First-principles data

With r2SCAN shifted to the HSE06 gap, we obtain for BaGeF6 (space group R-3m) a long-wavelength refractive index of 1.49, a high-frequency dielectric constant of 2.21, a refractive index at 589 nm of 1.49, a birefringence Δn at long wavelengths of 0.018, a birefringence value (Δn) at λ = 589 nm of 0.018 and an Abbe number (ν_d) of 110. Calculations on MnRh2Ir (space group I-4m2) with r2SCAN yield a DOS at the Fermi level (SOC included) of 1.02 per eV per atom and a cohesive energy E_c including the spin-orbit interaction of 5.27 eV/atom.